| compound | symmetry | case | method | remark | result |
|---|---|---|---|---|---|
| W2MoSe4S2 | No. 156 | - | r2SCAN+rVV10 | has imaginary modes | phonon ω_min (imaginary modes negative) -9 cm^-1; phonon cutoff frequency 426 cm^-1; highest zone-center longitudinal optical phonon frequency 426 cm^-1 |
| Cu2CdO4 | No. 88 | positive charge carriers (holes) | HSE06 + spin-orbit coupling | - | Seebeck coefficient S at T = 300 K and doping concentration 1e+18 cm⁻³ 682 μV/K; Seebeck coefficient S at T = 300 K and doping concentration 1e+19 cm⁻³ 484 μV/K; Seebeck coefficient S at T = 300 K and doping concentration 1e+20 cm⁻³ 288 μV/K; Seebeck coefficient S at T = 300 K and doping concentration 1e+21 cm⁻³ 115 μV/K |